r2SCAN + transition-state theory with r2SCAN vibrations gives Al2La in Fd-3m (0.2 at.% excess Al) (remark: this method missed its lab check on diffusion in compounds; a lower path may exist) an activation energy for net-transport (not tracer) diffusion of La at 300 °C of 0.87 eV, a log10 of the mass-transport (non-tracer) diffusion coefficient of La in cm²/s at 100 °C of -17.0, a log10 of the mass-transport (non-tracer) diffusion coefficient of La in cm²/s at 300 °C of -12.9, a log10 of the mass-transport (non-tracer) diffusion coefficient of La in cm²/s at 400 °C of -11.8, a pre-exponential factor of the net-transport (not tracer) diffusion coefficient of La of 5e-06 cm²/s and a diffusion activation volume of La, net mass transport rather than tracer of 1.15 atomic volumes.
RPBE + transition-state theory with r2SCAN vibrations gives LaSi2 in I41/amd, no. 141 (Si-rich by 0.2 at.%) (remark: the same calculation in r2SCAN missed its lab check on diffusion in compounds; leaves out a mechanism that could be faster; a lower path may exist) a local Arrhenius slope −kB ∂ln D/∂(1/T) at 300 °C for net-transport, non-tracer D of La within the basal plane of 2.78 eV, a log10 of the mass-transport (not tracer) diffusion coefficient of La in cm²/s at 100 °C in the basal plane of -40.0, a log10 of the mass-transport (not tracer) diffusion coefficient of La in cm²/s at 300 °C in the basal plane of -26.9 and a log10 of the mass-transport (not tracer) diffusion coefficient of La in cm²/s at 400 °C in the basal plane of -23.3.